Relaxed structures from a DFT study of Ge on Ga's site at the Ga core of the 30° Shockley partial in GaAs (F-43m)

They can include metastable forms and reference structures, such as a clean host or a free molecule. Learned potentials proposed many of the starting structures, and made any amorphous part.

The defect in the perfect supercell (As288Ga287Ge, charge -1), relaxed in r2SCAN:
576
Lattice="20.8284 -19.6372 0 20.8284 19.6372 0 0 0 16.0337" pbc="T T T"
As 20.829 -17.182 0
Ga 23.143 -16.365 0
As 16.199 -13.907 -0.001
As 23.142 -13.911 0
Ga 18.513 -13.09 -0.001
Ga 25.456 -13.093 -0.001
As 11.571 -10.635 -0.001
As 18.513 -10.636 -0.001
As 25.456 -10.639 -0.001
Ga 13.885 -9.817 -0.001
Ga 20.827 -9.818 -0.002
As 13.885 -7.363 -0.001
As 27.762 -7.366 0.003
Ga 9.257 -6.545 0
Ga 16.199 -6.545 -0.001
Ga 30.07 -6.549 0.003
As 9.257 -4.091 0
As 16.2 -4.091 -0.001
As 23.142 -4.092 -0.001
As 37.029 -4.09 0.002
Ga 4.628 -3.272 0
Ga 11.571 -3.272 0
Ga 18.515 -3.274 0
Ga 25.457 -3.273 -0.002
Ga 32.398 -3.256 0.003
As 4.628 -0.818 -0.001
As 11.571 -0.819 0
As 18.516 -0.82 0
As 32.397 -0.807 0.003
As 39.346 -0.817 0
Ga 0.002 0.001 0.002
Ga 6.942 0 0
Ga 13.885 -0.001 0
Ga 20.829 -0.001 0
Ga 27.771 0 -0.001
As 6.942 2.453 -0.001
As 13.886 2.453 0.001
As 20.83 2.454 0
As 27.771 2.455 -0.001
As 34.714 2.458 0
Ga 9.256 3.271 0.002
Ga 16.2 3.271 0.002
Ga 23.144 3.273 0
Ga 30.084 3.278 -0.002
As 9.256 5.724 -0.001
As 16.201 5.723 0.002
As 23.144 5.727 0.001
Ga 11.57 6.542 0.001
Ga 18.514 6.543 0.002
Ga 25.457 6.546 0.001
Ga 32.399 6.548 -0.001
As 11.57 8.998 0.002
As 18.516 8.998 0.003
As 25.458 9.001 0.001
Ga 13.894 9.793 0.017
Ga 20.829 9.82 0.002
Ga 27.771 9.82 0
As 20.831 12.274 0.002
As 27.773 12.274 0.001
Ga 16.226 13.091 0.018
Ga 23.144 13.092 0.002
As 23.143 15.546 0
Ga 18.516 16.365 0.001
As 13.935 12.237 0.054
Ga 19.67 -16.364 2.003
As 19.669 -13.91 2.003
As 26.615 -13.91 2.003
Ga 15.042 -13.089 2.004
Ga 21.983 -13.092 2.003
As 15.042 -10.635 2.003
As 21.982 -10.638 2.003
As 28.927 -10.638 2.003
Ga 10.413 -9.817 2.003
Ga 17.356 -9.817 2.003
Ga 24.296 -9.82 2.003
As 10.415 -7.363 2.003
As 17.356 -7.363 2.003
As 24.289 -7.365 2.004
As 31.244 -7.366 2.001
Ga 12.727 -6.545 2.003
Ga 19.67 -6.546 2.004
Ga 26.603 -6.547 2.004
Ga 33.561 -6.549 2.014
As 5.785 -4.09 2.004
As 12.728 -4.091 2.004
As 19.672 -4.093 2.004
As 26.613 -4.091 2.002
As 33.559 -4.092 2
Ga 8.099 -3.273 2.005
Ga 15.042 -3.273 2.003
Ga 21.986 -3.273 2.004
Ga 28.928 -3.273 2.002
Ga 35.872 -3.271 2.007
As 1.161 -0.817 2.005
As 8.099 -0.819 2.004
As 15.043 -0.819 2.003
As 21.987 -0.819 2.003
As 28.928 -0.818 2.002
As 35.871 -0.816 2.003
Ga 3.474 0.001 2.006
Ga 10.413 -0.002 2.006
Ga 17.357 -0.001 2.004
Ga 24.301 0 2.004
Ga 31.24 0.011 2.004
Ga 38.186 0 2.003
As 3.473 2.455 2.004
As 10.414 2.451 2.005
As 17.357 2.452 2.005
As 24.301 2.454 2.004
As 31.24 2.465 2.004
As 38.184 2.455 2.003
Ga 5.787 3.273 2.004
Ga 12.727 3.271 2.006
Ga 19.671 3.272 2.005
Ga 26.615 3.273 2.004
Ga 33.556 3.277 2.004
As 12.73 5.723 2.005
As 19.672 5.726 2.005
As 26.615 5.728 2.004
As 33.556 5.731 2.003
Ga 8.101 6.544 2.004
Ga 15.049 6.531 2.016
Ga 21.985 6.546 2.005
Ga 28.928 6.548 2.004
As 15.053 8.982 2.017
As 21.986 9 2.005
As 28.928 9.002 2.004
Ga 10.413 9.817 2.007
Ga 17.361 9.816 2.01
Ga 24.3 9.819 2.005
As 17.378 12.27 2.017
As 24.301 12.274 2.006
Ga 19.687 13.091 2.017
Ga 26.613 13.093 2.005
As 19.676 15.547 2.005
Ga 21.988 16.366 2.006
As 20.828 -17.182 4.008
Ga 23.142 -16.364 4.008
As 16.199 -13.909 4.008
As 23.141 -13.909 4.007
Ga 18.512 -13.091 4.008
Ga 25.456 -13.091 4.007
As 11.57 -10.635 4.008
As 18.512 -10.637 4.007
As 25.455 -10.637 4.007
Ga 13.884 -9.817 4.007
Ga 20.826 -9.819 4.008
Ga 27.77 -9.818 4.007
As 13.883 -7.363 4.007
As 20.824 -7.365 4.009
As 27.768 -7.364 4.005
Ga 9.258 -6.544 4.008
Ga 16.196 -6.545 4.006
Ga 23.137 -6.546 4.009
Ga 30.083 -6.547 4.006
As 9.258 -4.091 4.008
As 16.199 -4.091 4.007
As 23.143 -4.092 4.008
As 30.085 -4.091 4.006
As 37.03 -4.092 4.009
Ga 4.63 -3.272 4.01
Ga 11.571 -3.273 4.009
Ga 18.513 -3.274 4.007
Ga 25.457 -3.272 4.006
Ga 32.399 -3.271 4.006
As 4.631 -0.818 4.009
As 11.572 -0.819 4.008
As 18.514 -0.821 4.007
As 25.457 -0.818 4.008
As 32.398 -0.816 4.005
As 39.343 -0.818 4.008
Ga 0 0 4.008
Ga 6.945 0.001 4.009
Ga 13.886 -0.001 4.009
Ga 20.827 -0.001 4.007
Ga 27.771 0 4.007
Ga 34.712 0.001 4.008
As 6.944 2.455 4.008
As 13.887 2.452 4.009
As 20.828 2.453 4.008
As 27.772 2.455 4.008
As 34.712 2.456 4.007
Ga 9.258 3.272 4.009
Ga 16.204 3.264 4.016
Ga 23.142 3.274 4.007
Ga 30.084 3.279 4.009
Ga 37.027 3.273 4.008
As 9.258 5.726 4.008
As 16.207 5.715 4.016
As 23.143 5.727 4.008
As 30.083 5.733 4.01
Ga 11.573 6.544 4.009
Ga 18.517 6.543 4.013
Ga 25.456 6.546 4.008
Ga 32.398 6.548 4.008
As 11.573 8.999 4.009
As 18.519 8.997 4.013
As 25.457 9.001 4.008
Ga 13.889 9.816 4.009
Ga 20.833 9.817 4.013
Ga 27.77 9.823 4.008
As 13.888 12.271 4.011
As 20.843 12.271 4.017
As 27.772 12.276 4.007
Ga 16.203 13.089 4.01
Ga 23.152 13.092 4.016
As 23.146 15.547 4.009
Ga 18.516 16.365 4.008
Ga 19.671 -16.364 6.012
As 19.671 -13.909 6.011
As 26.613 -13.91 6.011
Ga 15.04 -13.091 6.011
Ga 21.985 -13.091 6.012
As 15.04 -10.637 6.011
As 21.984 -10.637 6.011
As 28.928 -10.637 6.011
Ga 10.413 -9.816 6.012
Ga 17.354 -9.819 6.011
Ga 24.298 -9.818 6.011
As 10.414 -7.362 6.012
As 17.35 -7.364 6.01
As 24.298 -7.364 6.01
As 31.241 -7.364 6.01
Ga 12.728 -6.545 6.013
Ga 19.662 -6.546 6.01
Ga 26.613 -6.546 6.011
Ga 33.559 -6.547 6.013
As 5.788 -4.09 6.013
As 12.729 -4.091 6.012
As 19.669 -4.092 6.011
As 26.613 -4.092 6.011
As 33.556 -4.09 6.009
Ga 8.102 -3.272 6.013
Ga 15.042 -3.273 6.013
Ga 21.984 -3.273 6.011
Ga 28.927 -3.272 6.011
Ga 35.87 -3.272 6.013
As 1.157 -0.818 6.012
As 8.103 -0.818 6.013
As 15.044 -0.82 6.012
As 21.983 -0.819 6.011
As 28.928 -0.817 6.011
As 35.871 -0.818 6.011
Ga 3.471 0 6.012
Ga 10.416 0 6.013
Ga 17.36 -0.007 6.015
Ga 24.296 0.002 6.011
Ga 31.242 0.001 6.011
Ga 38.185 0 6.012
As 17.363 2.445 6.016
As 3.471 2.455 6.012
As 10.416 2.454 6.013
As 24.298 2.456 6.011
As 31.24 2.457 6.011
As 38.185 2.455 6.011
Ga 5.785 3.273 6.012
Ga 12.73 3.272 6.013
Ga 19.673 3.27 6.015
Ga 26.612 3.274 6.012
Ga 33.554 3.274 6.011
As 12.73 5.726 6.013
As 19.676 5.725 6.015
As 26.613 5.728 6.012
As 33.555 5.729 6.011
Ga 8.099 6.545 6.012
Ga 15.046 6.543 6.014
Ga 21.989 6.544 6.015
Ga 28.925 6.554 6.011
As 15.043 8.999 6.016
As 21.99 8.998 6.015
As 28.927 9.007 6.011
Ga 10.414 9.819 6.012
Ga 17.358 9.818 6.015
Ga 24.303 9.819 6.015
As 17.358 12.273 6.016
As 24.312 12.272 6.016
Ga 19.674 13.09 6.014
Ga 26.621 13.093 6.016
As 19.672 15.545 6.013
Ga 21.986 16.364 6.013
As 20.828 -17.182 8.016
Ga 23.142 -16.364 8.017
As 16.197 -13.909 8.015
As 23.142 -13.91 8.016
Ga 18.511 -13.092 8.015
Ga 25.456 -13.092 8.016
As 11.571 -10.634 8.015
As 18.511 -10.637 8.014
As 25.455 -10.637 8.015
Ga 13.884 -9.816 8.016
Ga 20.824 -9.819 8.014
Ga 27.77 -9.818 8.015
As 13.885 -7.363 8.016
As 20.819 -7.365 8.011
As 27.768 -7.364 8.015
Ga 9.26 -6.545 8.018
Ga 16.198 -6.545 8.016
Ga 23.131 -6.546 8.011
Ga 30.083 -6.546 8.014
As 9.259 -4.09 8.017
As 16.2 -4.091 8.016
As 23.141 -4.092 8.014
As 30.085 -4.091 8.015
As 37.029 -4.092 8.017
Ga 4.629 -3.272 8.017
Ga 11.572 -3.273 8.017
Ga 18.515 -3.275 8.018
Ga 25.455 -3.271 8.014
Ga 32.399 -3.27 8.013
As 4.629 -0.817 8.016
As 11.573 -0.819 8.017
As 18.517 -0.822 8.018
As 25.454 -0.817 8.013
As 32.397 -0.815 8.015
As 39.343 -0.818 8.017
Ga 0 0 8.017
Ga 6.943 0.001 8.016
Ga 13.887 -0.001 8.016
Ga 20.829 -0.001 8.017
Ga 27.768 0.001 8.014
Ga 34.711 0.001 8.015
As 6.943 2.455 8.016
As 13.887 2.453 8.018
As 20.831 2.453 8.018
As 27.77 2.456 8.014
As 34.712 2.456 8.015
Ga 9.257 3.273 8.017
Ga 16.203 3.268 8.015
Ga 23.144 3.272 8.018
Ga 30.081 3.283 8.012
Ga 37.026 3.273 8.015
As 9.257 5.727 8.016
As 16.204 5.72 8.014
As 23.146 5.726 8.019
As 30.083 5.736 8.012
Ga 11.572 6.545 8.017
Ga 18.515 6.544 8.017
Ga 25.459 6.546 8.018
Ga 32.398 6.549 8.015
As 11.572 9 8.017
As 18.515 8.999 8.019
As 25.46 9 8.018
Ga 13.887 9.819 8.022
Ga 20.829 9.819 8.017
Ga 27.773 9.821 8.018
As 13.884 12.274 8.019
As 20.835 12.273 8.015
As 27.776 12.274 8.02
Ga 16.2 13.09 8.023
Ga 23.148 13.091 8.015
As 23.144 15.546 8.017
Ga 18.515 16.364 8.018
Ga 19.669 -16.364 10.02
As 19.668 -13.91 10.019
As 26.614 -13.91 10.02
Ga 15.042 -13.088 10.02
Ga 21.981 -13.092 10.019
As 15.043 -10.634 10.019
As 21.981 -10.639 10.018
As 28.926 -10.638 10.02
Ga 10.415 -9.818 10.021
Ga 17.356 -9.817 10.02
Ga 24.294 -9.82 10.018
As 10.416 -7.363 10.022
As 17.357 -7.363 10.02
As 24.285 -7.366 10.012
As 31.238 -7.365 10.021
Ga 12.729 -6.545 10.021
Ga 19.671 -6.547 10.021
Ga 26.595 -6.546 10.013
Ga 33.551 -6.541 10.015
As 5.785 -4.091 10.021
As 12.729 -4.091 10.021
As 19.673 -4.093 10.021
As 26.611 -4.09 10.016
As 33.556 -4.087 10.021
Ga 8.099 -3.273 10.021
Ga 15.043 -3.273 10.021
Ga 21.986 -3.274 10.02
Ga 28.926 -3.272 10.018
Ga 35.871 -3.27 10.02
As 1.159 -0.817 10.021
As 8.099 -0.819 10.021
As 15.043 -0.819 10.021
As 21.987 -0.819 10.02
As 28.927 -0.816 10.017
As 35.87 -0.815 10.02
Ga 3.473 0.001 10.021
Ga 10.413 -0.001 10.021
Ga 17.358 -0.001 10.021
Ga 24.301 0 10.02
Ga 31.236 0.018 10.014
Ga 38.185 0.001 10.021
As 3.472 2.455 10.021
As 10.413 2.452 10.021
As 17.357 2.453 10.022
As 24.302 2.454 10.021
As 31.239 2.469 10.013
As 38.184 2.456 10.019
Ga 5.786 3.273 10.021
Ga 12.727 3.271 10.022
Ga 19.671 3.272 10.021
Ga 26.615 3.273 10.02
Ga 33.556 3.279 10.019
As 12.729 5.724 10.021
As 19.672 5.726 10.022
As 26.616 5.728 10.022
As 33.557 5.732 10.018
Ga 8.1 6.544 10.022
Ga 15.046 6.538 10.019
Ga 21.986 6.545 10.021
Ga 28.929 6.548 10.021
As 15.044 8.992 10.023
As 21.986 9 10.022
As 28.929 9.002 10.021
Ga 10.412 9.817 10.02
Ga 17.356 9.82 10.024
Ga 24.3 9.819 10.021
As 17.366 12.274 10.023
As 24.3 12.273 10.022
Ga 19.68 13.091 10.019
Ga 26.614 13.092 10.022
As 19.674 15.547 10.021
Ga 21.987 16.366 10.021
As 20.827 -17.182 12.024
Ga 23.14 -16.365 12.024
As 16.2 -13.905 12.023
As 23.139 -13.911 12.023
Ga 18.514 -13.089 12.024
Ga 25.452 -13.094 12.024
As 11.572 -10.636 12.025
As 18.514 -10.635 12.024
As 25.452 -10.64 12.022
Ga 13.885 -9.818 12.024
Ga 20.828 -9.818 12.024
Ga 27.765 -9.82 12.024
As 13.885 -7.363 12.025
As 20.828 -7.365 12.024
As 27.749 -7.367 12.013
Ga 9.257 -6.545 12.025
Ga 16.199 -6.545 12.024
Ga 23.141 -6.546 12.023
Ga 30.056 -6.546 12.011
As 9.257 -4.09 12.025
As 16.2 -4.091 12.025
As 23.143 -4.092 12.024
As 30.084 -4.09 12.025
As 37.028 -4.087 12.026
Ga 4.628 -3.273 12.026
Ga 11.571 -3.272 12.025
Ga 18.515 -3.274 12.024
Ga 25.457 -3.273 12.023
Ga 32.39 -3.245 12.011
As 4.629 -0.819 12.025
As 11.572 -0.818 12.025
As 18.514 -0.82 12.025
As 25.458 -0.819 12.024
As 32.395 -0.796 12.013
As 39.343 -0.816 12.025
Ga -0.001 0.001 12.025
Ga 6.942 -0.001 12.025
Ga 13.886 0 12.025
Ga 20.828 -0.001 12.024
Ga 27.772 0.001 12.023
Ga 34.714 0.007 12.024
As 6.942 2.453 12.025
As 13.886 2.454 12.025
As 20.829 2.454 12.025
As 27.773 2.455 12.024
As 34.715 2.461 12.022
Ga 9.256 3.271 12.025
Ga 16.201 3.27 12.028
Ga 23.143 3.273 12.024
Ga 30.086 3.276 12.023
Ga 37.029 3.278 12.024
As 9.256 5.723 12.025
As 16.202 5.723 12.026
As 23.143 5.727 12.025
As 30.086 5.73 12.025
Ga 11.57 6.542 12.025
Ga 18.515 6.544 12.027
Ga 25.457 6.546 12.025
Ga 32.4 6.547 12.024
As 11.567 8.998 12.026
As 18.516 8.999 12.026
As 25.457 9.001 12.025
Ga 13.886 9.803 12.027
Ga 20.83 9.819 12.027
Ga 27.77 9.821 12.025
As 13.918 12.25 11.977
As 20.833 12.273 12.027
As 27.771 12.275 12.025
Ga 16.214 13.096 12.027
Ga 23.145 13.091 12.028
As 23.143 15.546 12.025
Ga 18.516 16.367 12.025
Ga 19.676 -16.354 14.03
As 19.675 -13.902 14.028
As 26.602 -13.922 14.027
Ga 15.043 -13.09 14.028
Ga 21.988 -13.087 14.03
As 28.912 -10.656 14.026
As 15.042 -10.636 14.028
As 21.987 -10.634 14.028
Ga 10.413 -9.817 14.029
Ga 17.356 -9.818 14.028
Ga 24.301 -9.817 14.028
As 10.414 -7.363 14.029
As 17.355 -7.364 14.028
As 24.299 -7.363 14.028
As 31.163 -7.401 14.016
Ga 12.728 -6.545 14.029
Ga 19.669 -6.546 14.028
Ga 26.613 -6.547 14.028
Ge 33.549 -6.539 14.038
As 5.786 -4.091 14.03
As 12.729 -4.091 14.029
As 19.671 -4.092 14.028
As 26.614 -4.092 14.027
As 33.565 -4.003 14.017
Ga 8.1 -3.272 14.029
Ga 15.043 -3.273 14.029
Ga 21.986 -3.274 14.028
Ga 28.926 -3.27 14.029
Ga 35.888 -3.244 14.031
As 1.154 -0.821 14.029
As 8.1 -0.818 14.029
As 15.043 -0.819 14.029
As 21.985 -0.819 14.028
As 28.93 -0.816 14.027
As 35.883 -0.796 14.027
Ga 3.467 -0.004 14.029
Ga 10.414 0 14.03
Ga 17.358 -0.002 14.031
Ga 24.3 0 14.028
Ga 31.244 0.004 14.027
Ga 38.194 0.018 14.031
As 3.465 2.449 14.028
As 10.414 2.453 14.03
As 17.359 2.451 14.032
As 24.3 2.455 14.028
As 31.242 2.458 14.028
As 38.193 2.469 14.027
Ga 5.778 3.265 14.029
Ga 12.728 3.271 14.03
Ga 19.672 3.272 14.031
Ga 26.614 3.273 14.029
Ga 33.557 3.275 14.028
As 12.729 5.726 14.03
As 19.673 5.726 14.031
As 26.614 5.728 14.029
As 33.557 5.729 14.028
Ga 8.086 6.531 14.03
Ga 15.044 6.541 14.031
Ga 21.987 6.546 14.031
Ga 28.927 6.549 14.028
As 15.045 8.996 14.034
As 21.987 9 14.031
As 28.928 9.003 14.028
Ga 10.394 9.793 14.031
Ga 17.359 9.816 14.032
Ga 24.3 9.819 14.031
As 17.36 12.271 14.034
As 24.303 12.274 14.032
Ga 19.674 13.09 14.031
Ga 26.616 13.092 14.031
As 19.67 15.545 14.029
Ga 21.984 16.363 14.03
Ga 27.769 -9.821 16.032
As 20.825 -7.364 16.032
Ga 23.139 -6.546 16.032
As 30.088 -4.092 16.029
As 25.456 -0.818 16.032
Ga 34.715 0.003 16.031
Ga 37.029 3.276 16.032
As 30.084 5.732 16.032
